Cd2Sn2SbP3 (space group C2), (20-1) surface, ending in half a plane of P over Cd, from the bulk band edges by HSE => electron affinity χ 4.4 eV
Ag2Ga2Se3S (space group C2, monoclinic), (20-1)-oriented surface, outermost layer Se, subsurface Ga, from the bulk band edges by HSE => electron affinity χ 4.6 eV